{"formula": "Rb6HgS4", "sg": "P6_3mc", "xc": "r2SCAN+rVV10", "volume [Å3/atom]": 33.2}